At the HISS level, CuS2 (Pnnm, orthorhombic) shows a DOS near EF (about ±0.2 eV) of 0.327 states/eV per atom.
According to DFT (PBEsol), HfSc2SrO6 (P-3m1, trigonal) has a static k value of 18.8.